Computed values

slab model of the orthorhombic Pca21 HfO2 (001) surface (free-standing, 6 cation layers), polar axis c, with 1 × (OH⁻ added on the positive face and H⁺ added on the negative face) per 26 Å² cell by r2SCAN+rVV10 (remark: not checked against measurements; sensitive to the arrangement of H) -> difference in vacuum energy level, positively poled face minus negatively poled face 0.09 eV
N at the coherent interface of Cu(111) with two sheets of h-BN, most stable interstitial site, one solute atom per 0.66 nm², matched at 1:1 surface cells, rotated by 0°, BN strained by 0.7% and 0.7% by r2SCAN+rVV10 (remark: not checked against measurements; an idealized interface, with no sites tried inside the BN) -> segregation energy relative to an interstitial site in bulk Cu (negative = favorable segregation) -0.81 eV
reaction PdOCl(g) + e⁻ → PdCl⁺(g) + O⁻(g) + e⁻ by CCSD(T)//ωB97X-D3(BJ) (remark: not checked against measurements) -> thermochemical threshold at 0 K 10.95 eV
the aqueous equilibrium [Ni(HO2)(H2O)5]⁺ + HO2⁻ ⇌ [Ni(HO2)2(H2O)4] + H2O, ligand, in any protonation state: peroxide by LC-ωPBE-D3(BJ)/SMD//B3LYP-D4 with no outer waters (remark: the same calculation in ωB97M-V/SMD missed its lab check; the method's mean absolute error on like measurements is 8.8 log units) -> log₁₀ K_bind (25 °C) 7.3
Ru(C2H5)Cp(CO)2 adsorbed on Ru(0001) precovered with 5.0 O per nm², 1.59 nm² cell by rev-vdW-DF2 -> adsorbate net charge from Bader charge analysis -0.48 e, Δφ on adsorption -0.95 eV, harmonic ν_max of the adsorbate 3164 cm^-1
bare Cu(111) surface, ordered monolayer of the thiol C2H6S (R-SH → RS* + ½ H2, R = ethyl) by optB88-vdW on rev-vdW-DF2 geometries (remark: not checked against measurements; without the metal adatoms that real thiolates bind; a small difference, which magnifies errors) -> reaction energy per additional molecule as coverage goes from 3.64 to 4.55 nm⁻² (negative if favourable) -1.4 eV, reaction energy per additional molecule as coverage goes from 4.55 to 5.21 nm⁻² (negative if favourable) -1.0 eV
4H-SiC, P at the Si position (P_{Si}), 4H polytype, charge +1, C3v symmetry by RPBE at r2SCAN's lattice -> mean P–C distance (defect P to 4 C neighbours) 1.823 Å
β-Si3N4 (P63/m), Rh on Si's site, with the pure elements as reservoirs by HSE06 (remark: an unsure finite-size correction; a hybrid suits this metal reservoir poorly; not checked against measurements) -> formation energy (charge -5, Fermi level at VBM) 27.64 eV
heavily aluminum-doped 3C-SiC (F-43m) with 1.56% carbon-site substitution (7.6×10²⁰ cm⁻³), periodic array of neutral dopants, at the undoped r2SCAN lattice, no spin-orbit coupling by r²SCAN (remark: not checked against measurements) -> doping-induced shift of the lowest sublevel of the split Ec (minority spin, ↓) -0.043 eV, spectral weight of the lowest level of the split conduction band edge (minority spin) 31 %, doping-induced conduction-band-edge shift ΔEc for the second-lowest split component (minority spin) 0.047 eV, minority-spin spectral weight of the second-lowest CBM sublevel 66 %
Pd at the coincidence interface of Mo(001) with TiN(001), one solute atom per 0.79 nm², matched at 8:9 surface cells, rotated by 45°, TiN strained by -0.7% and -0.7% by r²SCAN (remark: not checked against measurements; an idealized interface, with no sites tried inside the TiN) -> fracture-surface segregation energy of a solute from a substitutional site in bulk Mo to the TiN fracture surface, negative if bound 0.64 eV
the reactant complex of the gas-phase silylation RhCl(CO)2 + SiH4 → Rh(SiH3)(CO)2 + HCl, singlet by PW6B95-D3(BJ)//ωB97X-D3(BJ) (remark: not checked against measurements) -> 298 K enthalpy referenced to the isolated reactants -71.2 kJ mol⁻¹
the gas-phase reaction [SnH2]2 → 2 SnH2 by a collision-limit estimate on PBE0-D3(BJ) (remark: not checked against measurements) -> upper limit of log10 k∞ (k∞ in s⁻¹) at 200 °C -1.1, upper limit of log10 k∞ (k∞ in s⁻¹) at 300 °C 2.0, upper limit of log10 k∞ (k∞ in s⁻¹) at 400 °C 4.2
one Al atom on free-standing pristine monolayer 1T-TiS2, where it lands by r2SCAN+rVV10 (remark: the spin state depends on the k-mesh) -> m_Hirshfeld(Al) 0.55 μ_B, total magnetization 0.01 μ_B
a-In–Ga–Zn–O with cation ratio In:Ga:Zn = 4:1:1, O atom (of a hydroxyl; neighbours In at 2.20 Å (which has 6 O), Zn at 2.23 Å (4 O), In at 2.33 Å (6 O); H at 0.974 Å; 0.97 Å from the defect) at interstitial H (charge +1; as a hydroxyl; nearest metals In at 2.6 Å, Zn at 2.6 Å, In at 2.7 Å, In at 2.8 Å and Ga at 3.2 Å) by HSE06 on r2SCAN geometries (remark: such values missed their lab check; a learned potential made the glass) -> ¹⁷O quadrupolar coupling constant C_Q -5.84 MHz, quadrupole asymmetry parameter η 0.18
orthorhombic RhSi (Pnma, #62), O bound to the Rh vacancy, O next to 3 Si, including the vacancy's formation, O taken from H2O with release of H2, removed Rh referred to the pure element by r2SCAN+rVV10 on rescaled r2SCAN geometries (remark: not checked against measurements) -> solution energy E_sol excluding zero-point energy 2.70 eV, ΔE_sol (with r2SCAN ZPE correction) 2.49 eV
β-Ga2O3 (C2/m), interstitial Cu by DD-RSH-CAM -> Cu–O nearest-neighbour bond length for charge +3 1.81 Å, Cu–O nearest-neighbour bond length for charge +2 1.79 Å, Cu–O nearest-neighbour bond length for charge +1 1.80 Å
fluorinated (-111) facet of m-HfO2 carrying 18.3 F per square nanometre, reaction Hf* + 4 F* + 3 HBr(g) → Hf vacancy + HfFBr3(g) + 3 HF(g) at a top Hf atom (originally bonded to already come out onto the surface, 6.3 Å from its site, and has 6 F), in a rebuilt form of the surface, 1.31 nm² cell by ωB97M-V//r2SCAN+rVV10 (remark: r2SCAN+rVV10 missed its lab check on which materials etch; the surface has many rebuilt forms, and lower ones may exist; the surface is metastable, as it has a lower form) -> net reaction energy per atom removed 3.51 eV
(N2)_i in a-InGaO (In:Ga = 2:1), charge 0, as an N2 molecule, with N bonded to Ga at 2.32 Å, and N bonded to In at 2.41 Å by r²SCAN (remark: a learned potential made the glass) -> length of the N-N bond 1.098 Å, highest harmonic wavenumber of the defect with the host atoms frozen 2327 cm^-1, average Bader charge of those N atoms -0.07 e
a shorted capacitor of tetragonal (P4mm) KNbO3 (001) between V(001) electrodes, 17 cation planes thick, ending in NbO2, bcc V strained to fit the film, abrupt single-domain model by PBEsol on r2SCAN+rVV10 geometries (remark: the same calculation in r2SCAN+rVV10 missed its lab check; the electrode is strained by up to 5.8%; sensitive to spin; carriers spilled into the film in r2SCAN+rVV10, so barriers and fields reflect a pinned band edge, not the interface; includes any change in the interface's bonding) -> ΔφBn on switching P from pointing toward the electrode to pointing away from it 0.68 eV
0.5 ML O(3-fold hollow)/Mo(110)-(2×1), N atom (bonded to O, and to 3 Mo of the surface) of intact adsorbed NO, coverage 0.89 per nm² by RPBE ΔSCF on r2SCAN+rVV10 geometries (remark: not checked against measurements; a bond of the surface opens) -> N 1s CLS relative to N coordinated to 3 H in an isolated NH3 molecule, with the pre-adsorption surface work function added -2.32 eV
w-ZnO with 4.17% Se on the anion sublattice, stress-free, Zn48O46Se2 cell, single domain by LDA (remark: not checked against measurements) -> piezoelectric stress coefficient e33 1.31 C/m2, piezoelectric stress coefficient e31 -0.63 C/m2, piezoelectric stress coefficient e15 -0.51 C/m2, e31,eff of a substrate-clamped thin film -1.29 C/m2
bare Ta(110) surface, ordered monolayer of the phosphonic acid C12H27O3P (R-PO(OH)2 → RPO3* + H2, R = dodecyl) by r2SCAN+rVV10 on rev-vdW-DF2 geometries (remark: this kind of calculation missed its lab check) -> surface density that minimises the energy per adsorbed molecule (3.72, 4.35 and 5.21 compared) 3.72 molecules/nm²
bare Pt(111), tricarbonyl(trimethylenemethane)ruthenium adsorbed on a full inhibitor layer of acetylacetone (enol) (bound by Hacac → C5H7O2* + ½ H2; 2.4 per nm²), less one molecule per cell,, 1.67 nm² cell by r2SCAN+rVV10 -> shortest distance from the molecule's C to the surface's Pt 1.97 Å, z-position of the precursor Ru relative to the top heavy atom of the undisturbed layer -1.4 Å, net QTAIM (Bader) charge of the adsorbed species -0.29 e
the aqueous cleavage of the Si-O bond of SiF3-OSiF3 (a cluster model of SiO2) by F⁻, 3 further explicit waters, etchant at 1 mol/L, associative path by ωB97M-V/C-PCM//B3LYP-D4 (remark: this method missed its lab check; the change with temperature is unreliable) -> log10 of the Eyring rate constant per bond (s⁻¹) at 80 °C and 1 M etchant 5.8
the reaction Mo(NH2)(CO)4* → Mo(NH)(CO)4* + H* on Mo/N-terminated β-Mo2N(001) by optB88-vdW//rev-vdW-DF2 (remark: the same calculation in rev-vdW-DF2 missed its lab check; only an estimate, as no saddle converged) -> Ea from the adsorbed reactant 1.16 eV
(101) surface of α-cristobalite SiO2 with 4.9 Q³ silanols/nm², band of the Si-H stretch of SiH2 bonded to two O (2 modes per cell) at the reacting site after the step O-SiH3* + H2O → O-SiH2(OH)* + H2 (earlier: SiH3(NiPr2) binds at O-H and loses NiPr2 as HNiPr2), 1.6 nm² cell by PBEsol (remark: not checked against measurements; the product may have lower forms) -> integrated IR absorption intensity per cell, polarised along the surface normal 36 km/mol
clean (111) surface of bixbyite In2O3, reaction In* + 3 HCl(g) + N2H4(g) → In vacancy holding 3 H + InCl3(N2H4)(g) at a top In atom (originally bonded to 5 O), 1.78 nm² cell by r2SCAN+rVV10 (remark: not checked against measurements; the last uptake includes an O atom's return to its site) -> net reaction energy per atom removed -2.71 eV
isolated neutral Li–In atom pair, lowest electronic state found, relative to the separate atoms by scalar-relativistic LDA (remark: not checked against measurements) -> V(r = 0.8 Å) 77.35 eV, V(r = 0.9 Å) 49.04 eV, V(r = 1 Å) 31.70 eV, V(r = 1.1 Å) 20.96 eV, V(r = 1.2 Å) 14.13 eV, V(r = 1.3 Å) 9.657 eV
aqueous [RuF3(OH)(H2O)2]⁻, octahedral, doublet by ωB97M-V/SMD//B3LYP-D4 with no outer waters -> E_HOMO -8.248 eV, lowest unoccupied MO energy (orbital may be spatially diffuse) 0.661 eV, ΔG_solv (implicit solvent) -378.9 kJ mol⁻¹, molecular dipole moment referenced to the center of mass 2.72 D
gas-phase dissociative electron attachment e⁻ + WO(OMe) → WO⁻ + OCH3 by PBE0-D3(BJ)//ωB97X-D3(BJ) (remark: not checked against measurements) -> thermochemical threshold at 0 K 3.44 eV
HCHO adsorbed on Al/Sc-terminated Al3Sc(111) by rev-vdW-DF2 -> ΔZPVE on adsorption 0.07 eV, adsorbate net charge from Bader charge analysis -1.52 e, Δφ on adsorption at 1.16 nm² per adsorbate -0.17 eV, harmonic ν_max of the adsorbate 2960 cm^-1
gas-phase dissociative electron attachment e⁻ + SH(OMe) → S(OMe) + H⁻ by CCSD(T)//ωB97X-D3(BJ) (remark: not checked against measurements) -> thermochemical threshold at 0 K 2.54 eV